amorphous InGaZnO₄ (a-InGaZnO₄), O atom (bonded to 1 In, 1 Ga and 2 Zn; 3.00 Å from the defect) at an O vacancy holding one H (charge -1; as H on metal; the missing O was bonded to 2 Ga and 1 Zn; nearest metals Ga at 1.9 Å, Zn at 2.5 Å, Ga at 2.9 Å, Ga at 3.1 Å and In at 3.6 Å) by HSE06 on r2SCAN geometries (remark: such values missed their lab check; a learned potential made the glass; metals trap two of the electrons, and in HSE06 such forms are almost never as stable as charge +1; includes a lasting rearrangement of the glass) => quadrupole coupling C_Q of ¹⁷O 2.25 MHz